{"compound": "C5H4N2O3Se2", "space_group": "P-1", "system": "at 2 GPa", "method": "r2SCAN+D4", "harmonic mean of the directional hole effective masses [m₀]": 1.925}
{"compound": "LaVSe4", "space_group": "I41/a", "method": "r2SCAN", "harmonic mean of the directional hole effective masses [m₀]": 1.268, "G_VRH [GPa]": 13.94, "Young's modulus (Voigt–Reuss–Hill average) [GPa]": 38.58, "elastic stiffness coefficient c11 [GPa]": 78.44, "elastic stiffness coefficient c12 [GPa]": 46.48}
{"compound": "Mg4WTe3O16", "space_group": "C2", "system": "(001) biaxial strain, ε = -1%", "method": "PBEsol", "remark": "doubtful", "harmonic mean of the directional hole effective masses [m₀]": 7.468}
{"compound": "GaAl4Sb2As3", "space_group": "I-4m2", "method": "r2SCAN+D3(BJ)", "harmonic mean of the directional hole effective masses [m₀]": 0.232}